## LaTcSi (P4/nmm, #129)
DFT-PBEsol results
total magnetic moment per atom: 0.0 μB/atom

## LaAuBi (P6$_{3}$/mmc, #194)
r2SCAN+rVV10 results
total magnetic moment per atom: 0.0 μB/atom

## KPt$_{2}$In$_{6}$Ga$_{3}$ (P6/mmm, #191)
DFT-r2SCAN results
total magnetic moment per atom: 0.0 μB/atom

## LiUO$_{2}$(BO$_{3}$) (P1, #1)
r2SCAN+rVV10 results
total magnetic moment per atom: 0.0 μB/atom